| Compound | Symmetry | Theory | Remark | Energy of mixing ΔE_mix (reference states: Cs2PbCl2Br2 and Cs2PbCl2I2, both in space group I4/mmm) [meV per atom] |
|---|---|---|---|---|
| orthorhombic Cs4Pb2Cl4I3Br | Amm2 | WC | doubtful: it includes the strain energy of another functional's geometry | 1.309 |